Calculated properties

Mn substituting for Ni (next to 12 Ni) in Pd3Ni5 (R-3m) (20% Mn) was studied in r²SCAN, where its density of electronic states g(E) within roughly 0.4 eV on either side of the Fermi level equals 0.765 states/eV per atom, its spin polarization near the Fermi level equals -56.21 %, its total magnetization of the cell equals 7.644 μB and its max. atomic spin moment m_s equals 3.569 μB.

Within r²SCAN, Ni at the Pt position (site 1 of 3) in Ga3Pt4Sr2As (No. 21) (substituted fraction x = 1/12) is found to have an energy of substitution of 1.27 eV.

Pb substituting for Al in HfTiAl4 (F-43m) (1 in 32) was studied in GGA-PBEsol (remark: doubtful), where its energy of substitution equals 2.32 eV.

Within LDA+SOC, NpSe(001) surface (No. 225) (11.4 Å thick) is found to have a density of electronic states g(E) within roughly 0.2 eV on either side of the Fermi level of 3.118 states/eV per atom, a max. atomic spin moment m_s of 3.380 μB and a largest magnitude of the atomic orbital moment μ_L of 3.659 μB.

Within GGA-PBEsol, NbTa3Na4Se6Te2 (No. 8) is found to have an average distance from Nb to its 6 nearest neighbors of 2.620 Å and an average distance from Ta to its 6 nearest neighbors of 2.660 Å.

Rh5FeMg4 (No. 123) was studied in GGA-PBEsol, where its density of electronic states g(E) within roughly 0.2 eV on either side of the Fermi level equals 0.580 states/eV per atom, its spin polarization near the Fermi level equals 8.34 %, its Voigt–Reuss–Hill shear modulus equals 71.29 GPa, its Hill Young's modulus E_H equals 183.1 GPa, its second-order elastic constant C11 equals 213.6 GPa and its second-order elastic constant C12 equals 114.9 GPa.

Co2Ni3PtSi6 (Pm) was studied in HSE, where its calculated energy band gap equals 0.00 eV.

Within SevenNet-l3i5 (machine-learned potential), Te substituting for Br in Y2O2BrI (P4mm) (1 in 4) (remark: doubtful: it includes the strain energy of another functional's geometry) is found to have an energy of substitution of 2.16 eV.